Task: estimate the DFT (PBEsol) result for a random distribution of Ru on the Ta sublattice of TaC (tantalum carbide) in Fm3̄m (Ta-site fraction 24%, overall site fraction 12.0/100).
Answer: shortest Ru–Ru distance 3.06 angstrom, minimum interatomic distance r_min for Ru-Ta pairs 2.78 angstrom, minimum interatomic distance r_min for Ru-C pairs 2.03 angstrom, shortest Ta–Ta distance 2.98 angstrom, minimum interatomic distance r_min for Ta-C pairs 2.05 angstrom and shortest C–C distance 2.77 angstrom

Q: What does DFT (PBEsol) give for a random distribution of Si on the Ru sublattice of RuSi (ruthenium silicide) in Pm3̄m (Ru-site fraction 24%, overall site fraction 11.8/100) (remark: the lattice partly rebuilt itself on relaxing; a cell changed shape, which a film might not allow; not fully relaxed)?
A: The shortest Ru–Ru distance is 2.74 angstrom, the minimum interatomic distance r_min for Ru-Si pairs is 2.24 angstrom and the shortest Si–Si distance is 2.25 angstrom.